DFT results

La₂IBr₂ (space group C2/m) | HSEsol | ΔE_f -1.69 eV/atom